First-principles data

DFT-r2SCAN run on Al1 As3 Bi3 In5 (No. 156), -2% uniaxial strain along [11-20] finished: cell parameter a = 4.505 Å, density = 6.280 g/cc, average distance from each atom to its closest neighbor = 2.666 Å, minimum first-shell distance around In = 2.641 Å, longest center-to-vertex distance in the In coordination polyhedron = 2.918 Å, average Poisson strain = 0.593 %
DFT-HSE06 run on InAl3GaPAs4 (Cm) finished: ω_max(Γ) of the simulation cell = 420.1 1/cm, ΔE_mix vs. Cm InAl4PAs4 and Cm InGa4PAs4 = -0.741 meV atom⁻¹
rMS-RPBEl run on O1 S1 Zn2 (No. 122) (remark: doubtful: it includes the strain energy of another functional's geometry) finished: formation energy per atom = -0.91 eV per atom
DFT-HSE06 run on Al2 Ba1 Mg1 Pd2 (No. 164) finished: V/N = 22.3 Å^3/atom
rev-vdW-DF2 run on Al7 As1 P6 (No. 160) finished: conduction-band effective mass = 0.33 m0
HSE12+SOC run on Cs2KRbPt2C4 (Cm) finished: isotropic shear modulus μ (Hill approximation) = 15.45 GPa, Young's modulus (Voigt–Reuss–Hill average) = 40.63 GPa, ΔE_mix vs. P3m1 CsRbPtC2 and P3m1 CsKPtC2 = -0.014 meV atom⁻¹, ν_VRH = 0.315, longitudinal acoustic velocity (polycrystalline average) = 3.386 km s⁻¹, polycrystalline transverse sound velocity = 1.760 km s⁻¹
DFT-r2SCAN run on Ag2 Au3 (No. 12), -1.2% biaxial strain in the (001) plane finished: lowest zone-centre optic mode frequency (negative when imaginary) = 55.07 1/cm
HSE12+SOC run on ordered GaP0.125As0.625Sb0.25 (No. 160) finished: calculated E_g (direct) = 0.377 eV